Cd5ZnS5Se [P3m1], at 1 GPa
functional: PET-OMAD-S (machine-learned potential)
volume: 24 Å³ per atom

Cd2MnSiO6 [Fm-3m]
functional: LDA
remark: not the ground state; doubtful: it includes the strain energy of another functional's geometry
formation energy: -1.9 eV per atom

NbTaC [P3m1]
functional: SevenNet-l3i5 (machine-learned potential)
formation energy: -0.6 eV per atom

BaSrZr2O6 [P4/mmm], +1.5% biaxial strain in the (001) plane
functional: GGA-PBEsol
calculated band gap: 3.1 eV

MoNiAl2 [Fm-3m]
functional: r²SCAN
volume: 13 Å³ per atom

ScPb2NbO6 [Amm2]
functional: SevenNet-0+D3(BJ) (machine-learned potential)
formation energy: -2.3 eV per atom

ZrTiVN [P-6m2], -3% biaxial strain in the (0001) plane
functional: WC
density of states within about 0.2 eV of the Fermi level: 1.059 states/eV per atom

HfSnO4 [Cmmm], -0.5% uniaxial strain along [001]
functional: GGA-PBE
longest distance from Hf to its first shell of neighbours: 2.104 Å
mean transverse strain: 0.166 %

Mn6CuAl [P4/mmm]
functional: MACE-MPA-0 (machine-learned potential)
elastic constant C44: 101.1 GPa
Poisson's ratio (Hill average): 0.274
longitudinal speed of sound in a polycrystal: 5.282 km/s
transverse speed of sound in a polycrystal: 2.947 km/s
elastic Debye temperature: 421.3 K

BiVTe3, two-dimensional structure, on the lattice of BiSbTe3
functional: HSE03
largest spin moment on one atom: 2.441 μB

WMoS4 [R3m], +2% biaxial strain in the (0001) plane
functional: GFN1-xTB (tight binding)
hole mass (harmonic mean over directions): 0.600 m_e
energy relative to the unstrained cell: 8.781 meV/atom
mean in-plane stress, positive in tension: 4.001 GPa

TiMoS4 [P-6m2]
functional: LDA
remark: doubtful
density of states within about 0.2 eV of the Fermi level: 0.219 states/eV per atom

ScGaAl2N4 [P3m1], P3m1 order with 20% unlike pairs
functional: GGA-PBEsol
lattice constant a: 3.218 Å
lattice constant c: 10.33 Å
density: 4.025 g/cm³
mean distance to the nearest neighbour: 1.929 Å

La2MoFePb2 [P-4m2]
functional: GGA-PBE
net magnetic moment: 0.3 μB per atom

In2Ga4ScAlSe12 [P1], +0.75% biaxial strain in the (010) plane
functional: GGA-PBEsol
calculated band gap: 0.6 eV

AlBN2 [Amm2]
functional: vdW-DF-C09
remark: doubtful: it relaxed to a cell whose proportions differ from the given one's by over 8%
volume: 10 Å³ per atom